Calculated properties

Crystal & Symmetry & System & Method & Remark & Result \\
\hline
Ba$_3$SrMg$_4$ & No. 123 & - & GGA-PBEsol & - & D(E) averaged from about 0.4 eV below to about 0.4 eV above E$_F$ 0.953 states/eV per atom \\
(100)-oriented CoAu$_2$Zn$_5$ surface & No. 139 & t$_{film}$ = 9.8 Å & HSE06 & - & D(E) averaged from about 0.2 eV below to about 0.2 eV above E$_F$ 0.247 states/eV per atom \\
Sc$_2$Te$_3$ (scandium sesquitelluride) & No. 167 & (0001) slab, t$_{film}$ = 9.9 Å & GGA-PBEsol & - & average nearest-neighbour interatomic distance 2.854 Å; slab thickness d between the centres of the outermost atoms 6.726 Å; minimum distance between any two atoms 2.811 Å \\
SrZn2Al6 & P4/mmm & Eu substituting for Sr, 1 in 4 & PET-OMat-S (machine-learned potential) & - & ΔE$_{sub}$ -0.23 eV \\
Ga5N2As2Sb & R3m & - & TM & - & calculated E$_{gap}$ 0.00 eV \\
(11$\bar{2}$0)-oriented FrNbF$_6$ surface & No. 148 & t$_{film}$ = 8.1 Å & PET-MAD-S 1.6 (machine-learned potential) & - & surface energy 0.09 J/m² \\
HfTiAsP & P-6m2 & - & TASK & - & D(E) averaged from about 0.4 eV below to about 0.4 eV above E$_F$ 0.323 states/eV per atom \\
CdCN2 & R-3m & Cr substituting for Cd, 1 in 8 & r2SCAN+rVV10 & - & M$_{tot}$ per cell 4 Bohr magnetons; maximum atom-resolved spin moment 3.376 Bohr magnetons \\
(10$\bar{1}$0)-oriented MgAu$_2$AgAl$_2$ surface & No. 164 & t$_{film}$ = 7.8 Å & r²SCAN & doubtful & electron work function 4.49 eV \\
ScVF$_6$ & No. 225 & - & PBEsol+DMFT & - & largest persistent d-electron local moment in the paramagnet 1.959 Bohr magnetons; largest instantaneous d-electron local moment 2.079 Bohr magnetons \\
Hf2Zr2TiN5 & I4mm & (110) surface, 9.0 Å film & r²SCAN & - & D(E) averaged from about 0.2 eV below to about 0.2 eV above E$_F$ 0.417 states/eV per atom \\
Hf$_2$Sn$_2$S$_7$Se & No. 6 & substitutional Bi impurity at the Sn site (Bi$_{Sn}$) (next to 4 S and 2 Se), 1 in every 4 substituted & SOGGA11 & doubtful: it includes the strain energy of another functional's geometry & ΔE$_{sub}$ 1.11 eV \\
MgZrRhIn & No. 216 & - & GGA-PBEsol & - & atomic volume 17.6 Å³ per atom \\
(010)-oriented Cd$_2$Zn$_3$S$_4$Se surface & No. 44 & t$_{film}$ = 7.9 Å & HSE06 & - & calculated minimum direct energy gap 2.511 eV \\
NaAuO$_2$ (sodium aurate) & No. 11 & - & PBE0@PBE & - & calculated largest energy gap near the Fermi level 3.643 eV; calculated energy of the lowest unoccupied state relative to the highest occupied state 3.643 eV \\
Te$_2$Se & No. 160 & ultrathin sheet, layer count 1 & TASK & doubtful & electron affinity 4.57 eV \\